DFT results

* gas-phase protolysis Rh(EtCp)(chd) + HCOOH → Rh(HCOO)(chd) + EtCpH, EtCpH: 1-ethylcyclopentadiene, chd: 1,3-cyclohexadiene: ωB97X-D3(BJ) length of the newly formed Rh–O bond in the first product 2.15 Å, MBO of the newly formed Rh–O bond in product 1 0.77, first product's Hirshfeld charge on rhodium 0.35 e, distance between the newly bonded H and C atoms in the second product 1.11 Å, Mayer bond order of the second product's new hydrogen–carbon bond 0.92